Within rev-vdW-DF2, the band of the bend of OH bonded to Si (mixed with the Si-O stretch of OH bonded to Si; motion of the slab's own bonds; one mode per cell) at the reacting site before the step O-H* + SiH3(NiPr2) → O-SiH3* + HNiPr2 on (101)-oriented alpha-cristobalite SiO2 with 4.9 Q3 Si-OH surface sites per nm² (1.6 nm² supercell) (remark: such values missed their lab check in r2SCAN+rVV10) is found to have a harmonic frequency of 976 cm-1.
Within r2SCAN+rVV10, a gain peak (mostly the rock of CH3 bonded to N) in the infrared difference spectrum (after less before, reacting groups only, field normal to the surface, 20 cm-1 line width) of the step SiMe3(NMe2) → SiMe3* + NMe2* on clean Ag(111) (1.2 nm² supercell) (remark: such values missed their lab check in r2SCAN+rVV10; the product may have lower forms) is found to have a harmonic frequency of 1206 cm-1.
Within r2SCAN+rVV10, the band of the C-C stretch of CH3 bonded to C (mixed with the rock of CH3 bonded to N; the highest in wavenumber of 3 such; one mode per cell) at the reacting site after the step Hf(NEtMe)4 → Hf(NEtMe)3* + NEtMe* on pristine Ge(100) in the p(2×2) asymmetric-dimer structure (1.3 nm² supercell) (remark: the product may have lower forms) is found to have a harmonic frequency of 1105 cm-1.
A scandium–boron defect pair (ScMg–BMg) in rock-salt magnesium oxide (charge 0, C1 symmetry, local vibrational mode: the highest of 2) was studied in HSE06 at r2SCAN's lattice (remark: its lab check passed, but had no case like this), where its harmonic vibrational frequency equals 924 cm-1.
The band of the bend of NH bonded to three Al (the 2nd highest in wavenumber of 4 such; one mode per cell) at the reacting site before the step N-H* + N-Hf(NH2)3* → (N)2Hf(NH2)2* + NH3 (earlier: HfCl4 binds at N-H and loses Cl as HCl, then NH3 replaces the grafted group's Cl with NH2, releasing HCl (three times)) on NH2/H-terminated AlN(10-10) (one NH2 on each surface Al, one H on each surface N) (0.9 nm² supercell) was studied in r2SCAN+rVV10, where its harmonic frequency equals 990 cm-1 and its harmonic frequency of the deuterated isotopologue (D replacing H) equals 790 cm-1.
A boron–boron defect pair (BSi–BSi) in zinc-blende silicon carbide (3C polytype, charge 0, Cs symmetry, local vibrational mode: the highest of 4, mainly a stretch of C-B) was studied in PBEsol at r2SCAN's lattice (remark: may lie within the host's longitudinal optical band), where its harmonic vibrational frequency equals 961 cm-1.
Within rev-vdW-DF2, the band of the antisymmetric deformation of CH3 bonded to Al and Rh (the lower in wavenumber of 2 such; one mode per cell) at the reacting site before the step Cl* + AlMe2* → AlMe2Cl (earlier: AlMe2Cl monomer dissociates at its bond to Cl) on clean Rh(111) (1.0 nm² supercell) (remark: such values missed their lab check in r2SCAN+rVV10) is found to have a harmonic frequency of 1362 cm-1.
The band of the bend of SiH bonded to three Si (4 modes per cell) at the reacting site after the step Ga(CH3)3(g) → Ga(CH3)2* + CH3* (at two bonded surface atoms (bare Si and bare Si)) on H-terminated Si(110) (apart from the reaction site) (1.3 nm² supercell) was studied in rev-vdW-DF2 (remark: the product may have lower forms), where its intensity-weighted ⟨ν̃_harm⟩ equals 603 cm-1.
Within r2SCAN+rVV10, the band of the O-H stretch of weakly hydrogen-bonded OH bonded to Ga (one mode per cell) at the reacting site before the step O-H* + HfCl4 → O-HfCl3* + HCl on amorphous InGaZnO4 surface carrying 6.9 × 10¹⁴ OH/cm² (1.2 nm² supercell) (remark: such values missed their lab check in r2SCAN+rVV10; one small patch, and a learned potential made the glass) is found to have a harmonic frequency of 3688 cm-1 and a harmonic frequency of the deuterated isotopologue (D replacing H) of 2685 cm-1.
Within DFT-PBEsol, the band of the bend of GaH bonded to three N (mixed with the antisymmetric Ga-N stretch of NH bonded to three Ga; skeletal bend at NH bonded to three Ga; one mode per cell) at the reacting site before the step H* + H* → H2(g) (at two bonded surface atoms (Ga-H and N-H)) on otherwise clean GaN(10-10) (1.3 nm² supercell) is found to have a harmonic frequency of 615 cm-1.
Within r2SCAN+rVV10, the band of the bend of CH bonded to two C and Ru (mixed with the C-C stretch of CH bonded to two C and Ru; C-C stretch of CH bonded to two C; the 4th highest in wavenumber of 6 such; 2 modes per cell) at the reacting site before the step C5H5* + H* → CpH (earlier: CpH dissociates at a bond to H) on clean Ru(0001) (1.0 nm² supercell) (remark: such values missed their lab check in r2SCAN+rVV10) is found to have an intensity-weighted ⟨ν̃_harm⟩ of 956 cm-1 and a harmonic frequency of the deuterated isotopologue (D replacing H) of 743 cm-1.
Within DFT-PBEsol, the band of the Al-C stretch of CH3 bonded to Al (one mode per cell) at the reacting site after the step AlMe3 → AlMe2* + Me* on clean Mo(110) (1.1 nm² supercell) (remark: such values missed their lab check in r2SCAN+rVV10; the product may have lower forms) is found to have a harmonic frequency of 624 cm-1.
Within DFT-PBEsol, the band of the Mo-Cl stretch of Cl bonded to Mo (one mode per cell) at the reacting site before the step O-H* + O-MoO2Cl* → (O)2MoO2* + HCl (earlier: MoO2Cl2 binds at O-H and loses Cl as HCl) on hydroxylated monoclinic HfO2(001), with 7.6 bridging OH per nm² (1.1 nm² cell) (remark: such values missed their lab check in r2SCAN+rVV10; less sure, as it couples to atoms that were held) is found to have a harmonic frequency of 318 cm-1.
Within r2SCAN+rVV10, the band of the symmetric Hf-O stretch of O bonded to Hf and Zr (mixed with the Zr-O stretch of O bonded to Hf and Zr; antisymmetric Zr-O stretch of O bonded to Hf and three Zr; one mode per cell) at the reacting site after the step O-H* + O-HfCl3* → (O)2HfCl2* + HCl (earlier: HfCl4 binds at O-H and loses Cl as HCl) on hydroxylated m-ZrO2(-111) (4.5 μ-OH per nm²) (1.3 nm² supercell) (remark: such values missed their lab check in r2SCAN+rVV10; the product may have lower forms) is found to have a harmonic frequency of 612 cm-1 and a harmonic frequency of the deuterated isotopologue (D replacing H) of 610 cm-1.
The band of the bend of CH bonded to two C and Ru (the 4th highest in wavenumber of 4 such; 5 modes per cell) at the reacting site after the step N-H* + RuCp2 → N-Ru(C5H5)* + CpH on β-Si3N4(0001) with NH2 and NH coverages of 6.0 and 6.0 nm⁻² (1.5 nm² supercell) was studied in rev-vdW-DF2 (remark: such values missed their lab check in r2SCAN+rVV10; the product may have lower forms), where its intensity-weighted ⟨ν̃_harm⟩ equals 829 cm-1.
Within DFT-PBEsol, the band of the O-H stretch of OH bonded to two Al (the lower in wavenumber of 2 such; one mode per cell) at the reacting site before the step O-H* + Ru(EtCp)2 → O-Ru(EtCp)* + EtCpH on hydroxyl-covered (0001) face of alpha-Al2O3 with 15.3 bridged OH groups/nm² (1.4 nm² supercell) (remark: such values missed their lab check in r2SCAN+rVV10) is found to have a harmonic frequency of 3674 cm-1.